Computed values

formula & space group & case & functional & remark & E_vac − EF [eV] \\
\hline
LaSn & - & (001)-oriented film, about 13 Å thick, with Ba for the outermost La & HSEsol & - & 2.65 \\
(11-20) MoRhCo₂ surface & P3m1 & 6.6 Å film & DFT (r2SCAN) & - & 4.22 \\
Zr₂TaSe₅Te & Cm & ultrathin sheet, 2 layers & HSE06+D3(BJ) & doubtful & 5.00 \\
Sc5RuPd4 & P4/mmm & (110) surface, 6.9 Å film & HSE03 & - & 3.76 \\
(0 1 0) CaNiAl surface & Pbcm & 15.0 Å film & DFT (r2SCAN) & - & 2.97 \\
(11-20) RhTeS₂ surface & R-3m & 5.3 Å film & DFT-PBEsol & - & 4.96 \\
(1 0 0) YbNi₂P₂ surface & I4/mmm & 5.8 Å film & DFT-PBEsol & - & 4.07 \\
(0 1 0) PdSnS surface & Pca2₁ & 6.1 Å film & SCAN+rVV10 & - & 4.04 \\
(1 1 0) WIr surface & P4/mmm & 11.7 Å film & GAM & - & 4.56 \\
(0 1 0) VWAsP surface & Pmn2₁ & 11.4 Å film & SG4 & - & 4.72 \\
WAl & P4/nmm & (101) surface, 11.3 Å film & DFT (r2SCAN) & - & 3.94 \\
(0001) CuZnAs surface & P-3m1 & 14.4 Å film & hybrid DFT (HSE06) & - & 5.20 \\
HfAuCuIn & F-43m & (110) surface, 6.9 Å film & r2SCAN+SOC & - & 4.57 \\
Fe₄Al₃ & - & (001)-oriented film, about 10 Å thick ({100} on the underlying cubic axes), with Ga for the outermost Al & hybrid DFT (HSE06) & doubtful & 3.86 \\
(11-20) Hf₂CBi surface & P6₃/mmc & 8.5 Å film & AM05 & - & 3.71 \\
V7W2Mo2 & C2/m & (100) surface, 16.2 Å film & DFT-PBEsol & - & 3.61 \\